Computed values

disilicon dinitride oxide (space group Cmc2₁), complex formed by aluminum on the silicon site and a nitrogen-site vacancy, charge -1, spin 1/2, about C1 symmetry, nucleus: O with 2 Si at 1.62 to 1.65 Å, 1.65 Å from the atom with the most spin | DFT-HSE06 | isotropic ¹⁷O hyperfine coupling a -26.4 MHz | axial ¹⁷O hyperfine coupling b (A∥ = a + 2b) -5.93 MHz | quadrupole coupling eQVzz/h of ¹⁷O -5.13 MHz | field-gradient asymmetry η 0.18 | net spin on the atom (in its Voronoi cell) 0.036 electrons | net s spin on the atom (in its PAW sphere) 0.003 electrons
gas-phase reaction Be(NEt2)2 → Be(NHEt)(NEt2) + C2H4 | transition-state theory on CCSD(T)//PBE0-D3(BJ) (remark: not checked against measurements) | log10 of the high-pressure rate constant in s⁻¹ (200 °C) -18.6 | log10 of the high-pressure rate constant in s⁻¹ (300 °C) -13.0 | log10 of the high-pressure rate constant in s⁻¹ (400 °C) -9.0
amorphous In-Ga-Zn oxide (In:Ga:Zn = 1:3:6), O atom (neighbours Zn at 1.89 Å (which has 4 O), Zn at 1.96 Å (4 O), In at 2.05 Å (6 O)), defect-free, quenched sample 4, 1 eV broadening, energy scale calibrated to ZnO's measured peak | r2SCAN with half a core hole (remark: such values missed their lab check; a learned potential made the glass) | onset of the O K-edge absorption (where the cross-section reaches 0.25 Mb) 531.31 eV | centroid of the O K-edge absorption (over 528 to 548 eV) 538.37 eV | peak energy of the O K-edge absorption (1st of 2 peaks) 533.0 eV | peak energy of the O K-edge absorption (2nd of 2 peaks) 537.6 eV
amorphous 3:1:2 indium-gallium-zinc oxide, O atom (bonded to 3 In and 1 Zn; 3.07 Å from the defect) at an O vacancy holding two H (charge +2; as one H on metal and a hydroxyl; the missing O was bonded to 2 In, 1 Ga and 1 Zn; nearest metals In at 2.0 Å, In at 2.2 Å, Ga at 2.2 Å, Zn at 2.9 Å and Ga at 3.4 Å) | LAK on r2SCAN geometries (remark: such values missed their lab check; a learned potential made the glass) | quadrupole coupling C_Q of ¹⁷O 2.87 MHz
Ru(dmbd)(CO)2 adsorbed on Ru(0001), dmbd: 2,3-dimethylbutadiene | rev-vdW-DF2 | net Bader charge on the adsorbate -0.83 e | work function change on adsorption (one adsorbate per 1.59 nm²) -0.70 eV | highest harmonic wavenumber of the adsorbate 3115 cm-1
*MoOCl₂ → *MoOCl + *Cl on Mo₅Si₃(110) (Si-terminated) | r2SCAN+rVV10//rev-vdW-DF2 (remark: this method puts whole depositions too far uphill) | reaction energy (each species adsorbed separately) -0.09 eV
a regular Al-O bond near the interface of amorphous Al2O3 on amorphous SiO2, 0.6 Å into the amorphous Al2O3 from interface 1, total charge 0, reaction: Al-O + H2O → Al-OH + H-O | DFT-r2SCAN (remark: one path at one site in one model; the bonds that change differ from those named; an end point may not be fully relaxed; the path dips below its end; not checked against measurements) | energy of the final state relative to the neutral site alone and H2O in the gas -0.24 eV
reaction of NH₃ with the Si native oxide cluster model Si(OSiH₃)₃-H in water, breaking the Si–H bond, 3 further explicit waters, etchant at 1 mol/L, associative path | PBE0-D3(BJ)/SMD//B3LYP-D4 (remark: this method missed its lab check) | Gibbs energy barrier at 25 °C (largest rise from the reactants or any minimum reached first) 127.8 kJ/mol | log10 of the Eyring rate per bond in s⁻¹ (25 °C, 1 mol/L of etchant) -9.6
underdense amorphous InGaZnO₄ of density 5.53 g/cm³, In atom (with a share of the trapped electrons; neighbours O at 2.18, 2.23, 2.28 and 2.38 Å; nearest metal Zn at 2.57 Å; 1.72 Å from the defect) at an O vacancy holding one H (charge -1; as H on metal; the missing O was bonded to 3 In and 1 Zn; nearest metals In at 1.7 Å, Zn at 2.0 Å, In at 2.5 Å, In at 2.7 Å and In at 2.8 Å) | LAK ΔSCF on r2SCAN geometries (remark: not checked against measurements; a learned potential made the glass; it may ionize in a larger cell; metals trap two of the electrons, and in HSE06 such forms are almost never as stable as charge +1; without the cell's charged background, about 0.2 eV higher per unit of positive charge) | core-level In 3d binding-energy shift (relative to its element's mean in the defect-free film) -0.61 eV
ethylenediamine-mediated aqueous Si–N bond hydrolysis in the Si(NH₂)₃-NHSiH₃ cluster model of SiN_x, 3 further explicit waters, etchant at 1 mol/L, an alternative to the lowest path found, associative path | LC-ωPBE-D3(BJ)/SMD//B3LYP-D4 (remark: this method missed its lab check; ωB97M-V's Si-N barriers are far below those from measured etch rates) | Gibbs energy barrier at 25 °C (largest rise from the reactants or any minimum reached first) 60.3 kJ/mol
the reaction Al(N(CH3)2)2Cl* → Al(N(CH3)2)Cl* + N(CH3)2* on Al-terminated Al3Ti(110) | harmonic transition-state theory on RPBE//rev-vdW-DF2 | log10 of the forward rate constant in s⁻¹ (200 °C) 4.5 | log10 of the forward rate constant in s⁻¹ (300 °C) 6.1 | log10 of the forward rate constant in s⁻¹ (400 °C) 7.2 | log10 of the backward rate constant in s⁻¹ (300 °C, per site at unit coverages) 3.9 | log10 of the reaction probability per collision from the gas (300 °C) -2.9
BCl3 adsorbed on fluorinated monoclinic ZrO2(-111), with 18.0 F per nm², coverage 0.75 per nm², intact | r2SCAN+rVV10 (remark: the surface is metastable, as it has a lower form; a bond of the surface opens) | deformation energy of the surface 3.01 eV | deformation energy of the adsorbate 1.88 eV | interaction energy of the deformed adsorbate and surface -5.33 eV | nonlocal dispersion term of the adsorption energy -0.46 eV | zero-point energy change on adsorption 0.04 eV | highest harmonic wavenumber of the adsorbate 995 cm-1